First-principles data

At the r2SCAN+rVV10 level, the reaction PH2C(CH3)3(g) → PHC(CH3)3* + H* (dissociative adsorption) at the two atoms of one dimer (bare As and bare As) on clean (001) surface of GaAs in the c(4×4)β structure (the block's central dimer, A_cell = 1.28 nm²) (remark: other bonds change too) shows an interatomic distance of the newly created P-As bond in the reaction product of 2.39 Å and an interatomic distance of the newly created H-As bond in the reaction product of 1.51 Å.